AlF adsorbed on the Rh(111) surface; rev-vdW-DF2 (remark: this method missed its lab check on binding energies); harmonic free energy of adsorption at 10 Pa and 200 °C -2.00 eV; harmonic free energy of adsorption at 10 Pa and 300 °C -1.77 eV; harmonic free energy of adsorption at 10 Pa and 400 °C -1.54 eV